Calculated properties

compound, space group, theory, remark, ΔHf [eV per atom], lab value
FeNi, Pm3̄m, PBE, -, 0.08, -
MoS₃, Pm3̄m, r2SCAN, -, -0.05, "MoS3 (phase not stated): formation enthalpy = -257.3 kJ/mol, or -0.6667 eV/atom (298 K)"
CSi2, P3m1, LDA, -, 0.21, -
Sr₂In₂GaPb, P3m1, optB88-vdW, doubtful: it includes the strain energy of another functional's geometry, -0.45, -
HfMoCN, P-6, WC, doubtful: it includes the strain energy of another functional's geometry, -0.72, -
K₂OsF₅Br, I4mm, PBE, -, -2.02, -
WGeSi₂O₈, P3m1, revTPSS, doubtful: it includes the strain energy of another functional's geometry, -1.93, -
YInGa₂O₆, R3, WC, -, -2.21, -